Calculated properties

[HSE06] OsGa3 (P42/mnm, no. 136), +2.4% (001) biaxial strain, out-of-plane dimension fixed: computed band gap = 1.20 eV